We ran r²SCAN+rVV10 on monoclinic AgMnP2Se6 in C2 and found that its volume is 23.5 Å³ per atom.